First-principles data

Crystal; Case; Functional; Remark; Result
bare tetragonal SrTiO3(001), SrO-ended; etch step SOCl2(g) → Cl (on 4 Sr) + SOCl (on 1 O and 3 Sr), with the surface's Ti-O, Sr-O, Sr-O and Sr-O parted (SOCl2 breaking its S-Cl bond), 1.21 nm² cell; r2SCAN+rVV10; "the saddle covers only a later part of the step; the saddle may be that of another motion"; zero-point energy correction to the transition-state energy, relative to the separated reactants 0.05 eV
a-SiOCN containing 11 at.% H (Si40O40N18C10H14 cell); reaction Si-N + H2S → Si-SH + H-N of one molecule with one Si-N bond, at one 1.74 Å bond picked for a low transition state, with the attacked Si bonded to 1 O, 1 N and 2 C, and the leaving N to 1 H and 2 Si at angles of 113° and 121° to the bond; r2SCAN+rVV10; "the glass is a bond-switching model; rough, as the saddle's unstable mode wasn't resolved; the attacked bond doesn't fully break"; change in zero-point energy from the isolated gas molecule and empty glass to the transition state 0.07 eV
θ-TaN(0001), with a full layer of NH in the places of the next N; reaction N-H* + MoO2Cl2 → N-MoO2Cl* + HCl (first ligand exchange), 0.89 nm² cell; r2SCAN+rVV10; its electronic state is in doubt; "zero-point energy correction to the transition-state energy relative to the separated reactants -0.15 eV; change in the reaction energy on including ZPE, for separated reactants going to separated products -0.12 eV"
amorphous hydrogenated silicon with 10 at.% hydrogen content (simulated as H12Si108); reaction Si-Si + HBr → Si-Br + H-Si of one molecule with one Si-Si bond, at one 2.33 Å bond picked for a low transition state, with the attacked Si bonded to 4 Si, and the leaving Si to 4 Si at angles of 89°, 111° and 134° to the bond; r2SCAN+rVV10; "a learned potential made the glass; other bonds change too; some cells of the glass have a lower form; the attacked bond doesn't fully break"; "change in zero-point energy from the isolated gas molecule and empty glass to the transition state -0.03 eV; reaction-energy zero-point correction ΔZPE (free gas and pristine glass as reference) 0.05 eV"
amorphous SiO2 of ordinary density, built by bond switching; reaction Si-O + HCl → Si-Cl + H-O of one molecule with one Si-O bond, at one 1.62 Å bond picked as typical, with the attacked Si bonded to 4 O, and the leaving O to 2 Si at an angle of 156° to the bond; r2SCAN+rVV10; "the glass is a bond-switching model; the attacked bond doesn't fully break"; "change in zero-point energy from the isolated gas molecule and empty glass to the transition state 0.12 eV; reaction-energy zero-point correction ΔZPE (free gas and pristine glass as reference) 0.13 eV"